{"formula": "HfZrBr8", "sg": "P2", "xc": "HSE06+D3", "remark": "without LO-TO splitting", "highest zone-center phonon [cm⁻¹]": 285}
{"formula": "tetragonal IrPtCu2", "sg": "#99", "case": "using the IrNiCu2 cell parameters", "xc": "WC", "density of states within about 0.2 eV of the Fermi level [states/eV per atom]": 0.845, "mean Fermi velocity [10⁵ m/s]": 3.742}
{"formula": "monoclinic Ag3Tl3Te4Se2", "sg": "#12", "xc": "HSE06", "volume [Å³ per atom]": 27}
{"formula": "trigonal InAl3B2As6", "sg": "#156", "xc": "r²SCAN", "volume [Å³ per atom]": 21}
{"formula": "tetragonal Ta3Sc2Zn", "sg": "#123", "xc": "HSE06", "volume [Å³ per atom]": 19}
{"formula": "tetragonal Ti2AuZn", "sg": "#139", "case": "using the Ti2PdZn cell parameters", "xc": "GGA-PBEsol", "density of states within about 0.2 eV of the Fermi level [states/eV per atom]": 1.021, "mean Fermi velocity [10⁵ m/s]": 4.168, "Drude plasma energy (mean over directions) [eV]": 5.990, "Drude plasma energy (in the basal plane) [eV]": 6.551, "Drude plasma energy (along c) [eV]": 4.671, "resistivity times mean free path, ρλ (mean over directions) [10⁻¹⁶ Ω m²]": 6.578}
{"formula": "K2NiF4-type dirubidium manganese tetrafluoride", "xc": "HSE06", "highest zone-centre vibration of the computed cell [cm⁻¹]": 460.3}
{"formula": "Ni2Cu2InSn", "sg": "I4mm", "xc": "vdW-DF2", "density of states within about 0.2 eV of the Fermi level [states/eV per atom]": 0.527}
{"formula": "Sc3WRu4", "sg": "P4/mmm", "xc": "HSE06", "elastic constant C33 [GPa]": 321.5, "elastic constant C44 [GPa]": 83.74, "Poisson's ratio (Hill average)": 0.276, "longitudinal speed of sound in a polycrystal [km/s]": 5.639, "transverse speed of sound in a polycrystal [km/s]": 3.135, "elastic Debye temperature [K]": 413.8}
{"formula": "tetragonal ZrIr2Pt", "sg": "#123", "xc": "PET-OMat-S (machine-learned potential)", "bulk modulus [GPa]": 246}
{"formula": "tetragonal GaScIn2N4", "sg": "#139", "case": "at p = 8 GPa", "xc": "r²SCAN", "remark": "without LO-TO splitting", "highest zone-center phonon [cm⁻¹]": 628}
{"formula": "monoclinic Al2Ga2GeO8", "sg": "#12", "xc": "r²SCAN", "hole mass (harmonic mean over directions) [m_e]": 3.690, "highest zone-centre vibration of the computed cell [cm⁻¹]": 887.9, "energy of mixing from Ga4GeO8 and Al4GeO8 in the C2/m structure [meV/atom]": 10.78}
{"formula": "tetragonal HfCo3Zn2", "sg": "#123", "xc": "optB88-vdW", "remark": "doubtful: it includes the strain energy of another functional's geometry", "formation energy [eV per atom]": -0.2}
{"formula": "LaZn2P2", "sg": "I4/mmm", "xc": "GGA-PBEsol", "formation energy [eV per atom]": -0.7}
{"formula": "orthorhombic SrCa3Te2S2", "sg": "#65", "case": "(001) biaxial strain, ε∥ = +1.5%, ε⊥ = 0", "xc": "AK13", "mean electronic relative permittivity": 4.551, "long-wavelength refractive index (mean over directions)": 2.133}
{"formula": "monoclinic In4AsPSb2", "sg": "#8", "case": "under +2.4% shear between [010] and [100]", "xc": "PET-OMat-S (machine-learned potential)", "energy relative to the unstrained cell [meV/atom]": 1.084, "shear stress [GPa]": 0.436}